Computed values

amorphous HfO$_{2}$ surface with an OH density of 6.7 nm⁻², reaction O-H* + HfCpCl3 → O-Hf(C5H5)Cl2* + HCl (HfCpCl3 = trichloro(cyclopentadienyl)hafnium) at a full inhibitor layer of butanethiol (bound by BuSH + OH* → C4H9S* + H2O; 3.3 per nm²), less one molecule per cell,, at a gas pressure of 10 Pa, in a 1.19 nm² simulation cell | transition-state theory on r2SCAN+rVV10 (remark: not checked against measurements; one patch of a glass that a learned potential made; with estimated vibrations) | common logarithm of the net per-site reaction rate in s⁻¹ at 150 °C, competition from other reactions ignored: 2.4 | common logarithm of the net per-site reaction rate in s⁻¹ at 250 °C, competition from other reactions ignored: 3.9 | common logarithm of the net per-site reaction rate in s⁻¹ at 350 °C, competition from other reactions ignored: 3.6